First-principles data

Crystal & Space group & System & Functional & Remark & Result & lab value \\
\hline
ordered Sn$_{0.5}$Ge$_{0.5}$S$_{0.5}$Se$_{0.5}$ & P2$_1$/m, No. 11 & isolated sheet, layer count 1 & PBE0@PBE & - & ionisation energy 5.29 eV & - \\
O3 W1 & P4/mmm, No. 123 & -1% biaxial strain in the (001) plane & r2SCAN & - & computed largest energy gap near the Fermi level 0.790 eV; computed HOMO-LUMO gap 0.790 eV & unstrained O3 W1 (P21/c): band gap 2.7 eV \\
rhombohedral Bi$_2$Se$_3$ & R$\bar{3}$m, No. 166 & isolated sheet, layer count 1 & r2SCAN+D3(BJ) & doubtful: it includes the strain energy of another functional's geometry & E$_{form}$ -0.39 eV atom⁻¹ & - \\
C1 Ge5 Si6 & Cm, No. 8 & - & PBE & - & DOS near E$_F$ (about ±0.4 eV) 0.093 states/eV per atom & - \\
SiO2 & P1 & - & HSE06@PBE & - & computed largest energy gap near the Fermi level 7.535 eV; computed HOMO-LUMO gap 7.535 eV & SiO2 (phase not stated): band gap 8.95 eV \\
orthorhombic RuB$_2$ & - & - & WC & - & DOS near E$_F$ (about ±0.2 eV) 0.211 states/eV per atom & - \\
Pt1 Si2 Ti1(0 1 0) & Pmc2$_1$, No. 26 & film thickness 6.6 Å & optB86b-vdW & doubtful: it includes the strain energy of another functional's geometry & surface energy γ 1.83 J/m^2 & - \\
Ca1 Ir1 O3 & Cmcm, No. 63 & - & LDA & - & DOS near E$_F$ (about ±0.4 eV) 0.523 states/eV per atom & - \\
Mo1 O12 Re1 W2 & P4mm, No. 99 & - & PBEsol & doubtful: the cell and its end members may not have kept one structure & energy of mixing ΔE$_{mix}$ (reference states: W$_3$MoO$_{12}$ and Re$_3$MoO$_{12}$, both in space group P4mm) 10.64 meV/atom & - \\
S3 Se1 Sn1 Ta1 & Pm, No. 6 & isolated sheet, layer count 1 & LDA & doubtful & workfunction 5.55 eV & - \\
ordered Cd$_{0.5}$Zn$_{0.5}$O(0 1 0) & Cm, No. 8 & film thickness 6.8 Å & r2SCAN & - & computed lowest direct bandgap 1.228 eV & - \\
beta-SrSi$_2$(1 1 0) & I4$_1$/amd, No. 141 & film thickness 6.3 Å & PBE+D3 & doubtful: it includes the strain energy of another functional's geometry & surface energy γ 0.88 J/m^2 & - \\
Fe3 Ga1 O6 & R3, No. 146 & - & PBE & - & total magnetic moment per atom 0.70 μB per atom & - \\
B1 Fe1 Ni1 & Amm2, No. 38 & - & PBE & - & lattice constant a 4.220 Å; b lattice parameter 7.104 Å; unit-cell edge length c 7.133 Å & - \\
BaSrPt2Sb6 & C2 & neutral Pt vacancy (site 1 of 2), 30-atom cell, from the pure elements & PET-OMAD-S (machine-learned potential) & - & E$_{form}$ 0.87 eV & - \\
Ca1 Cu1 P1(11$\bar{2}$0) & P6$_3$/mmc, No. 194 & film thickness 6.1 Å & PBE & - & computed lowest direct bandgap 0.489 eV & - \\